Calculated properties

InGaZnO4 in the amorphous phase, In atom (bonded to 5 O; to 6 O without the defect; 3.88 Å from the defect) at interstitial H (charge -1; as H on metal; nearest metals Zn at 1.7 Å, Ga at 1.7 Å, Ga at 3.1 Å, In at 3.4 Å and In at 3.4 Å) by DFT-r2SCAN (remark: not checked against measurements; a learned potential made the glass; usually not the lowest form at this charge; includes a lasting rearrangement of the glass; without the cell's charged background, about 0.2 eV higher per unit of positive charge; with the core hole its sign may differ) -> In 1s BE shift (initial state only) vs. mean In BE of the defect-free film -0.21 eV, initial-state chemical shift of the In 1s XPS binding energy from the same atom's defect-free value -0.10 eV